Computed values

We ran MACE-MPA-0 (machine-learned potential) on TaW6Al (#123) and found that its lowest optical phonon at the zone centre (negative if imaginary) is 106.1 cm⁻¹. When SnBiS (C2/m) is calculated with r2SCAN+rVV10, the density of states within about 0.2 eV of the Fermi level is 0.214 states/eV per atom. When Ta2MnPt9 (#123) is calculated with HSE06, the magnetic moment is 0.42 μB per atom. When MgGeTe2 (P4/mmm) is calculated with r2SCAN, the formation energy is -0.49 eV per atom. We ran r2SCAN on NbVO5 (Cc) (+2% uniaxial strain along [010]) and found that its volume is 11.3 Å³ per atom. When SnZnTe2 (#156) is calculated with PET-MAD-S 1.6+D3(BJ) (machine-learned potential), the formation energy is -0.30 eV per atom. We ran SevenNet-0 (machine-learned potential) on WZnGa2 (#119) and found that its elastic constant C11 is 177.2 GPa, its elastic constant C12 is 207.3 GPa, its elastic constant C13 is 159.4 GPa, its elastic constant C33 is 320.5 GPa and its elastic constant C44 is 56.11 GPa. We ran MACE-MPA-0 (machine-learned potential) on Zr4NbGa3 (#139) (remark: without LO-TO splitting) and found that its highest zone-center phonon is 198 cm⁻¹. We ran DSH on GaCl3 (P-1) (at 8 GPa) and found that its computed band gap is 5.78 eV. We ran r2SCAN on Nb2Co4AlGa (P4/mmm) (P4/mmm order with 33% unlike pairs) and found that its density of states within about 0.4 eV of the Fermi level is 0.710 states/eV per atom. When Mg2SnTe4 (#121) is calculated with PBEsol, the hole mass (harmonic mean over directions) is 0.515 m_e, the shear modulus (Hill average) is 9.19 GPa, the Young's modulus (Hill average) is 23.88 GPa, the elastic constant C11 is 26.60 GPa and the elastic constant C12 is 10.86 GPa. When C3H6N6O5 (#14) is calculated with MACE-MPA-0+D3(BJ) (machine-learned potential) (remark: without LO-TO splitting), the highest zone-center phonon is 3493 cm⁻¹.